DFT results

transition-state theory on optB88-vdW//r2SCAN+rVV10 predicts that acetic acid adsorbed on clean (110) surface of molybdenum (1.12 nm² cell) (remark: not checked against measurements; the adsorbed molecule has a nearly broken bond) has an Arrhenius activation energy Ea,des for desorption of the intact molecule, T = 250 °C of 1.68 eV, a log10 of the first-order rate constant for molecular desorption in s⁻¹ at 150 °C of -1.4, a log10 of the first-order rate constant for molecular desorption in s⁻¹ at 250 °C of 2.5, a log10 of the first-order rate constant for molecular desorption in s⁻¹ at 350 °C of 5.1 and a log10 of the first-order rate constant for molecular desorption in s⁻¹ at 450 °C of 6.9.